tetragonal SrCu2SiS4 [No. 121], Sb_{Si} center, 1 out of 4
functional: r2SCAN
substitutional energy: 3.30 eV

hexagonal Nb3Te4 [No. 176], S_{Te} center (6-fold site), 1 out of 16
functional: r2SCAN
substitutional energy: -1.04 eV